{"compound": "[Cu(NH2OH)3(H2O)3]2+ (solvent: water)", "system": "octahedral, doublet, ligand bound by 1 O on N and 2 amine N, protonated at O on N ×2 and amine N; ligand, in any protonation state: hydroxylamine", "method": "B3LYP-D4/C-PCM with no outer waters", "bond length from Cu to the ligand's O on N [Å]": 2.022, "bond length from Cu to the ligand's amine N [Å]": 2.037, "shortest bond length from Cu to water [Å]": 2.079, "longest bond length from Cu to water [Å]": 2.414}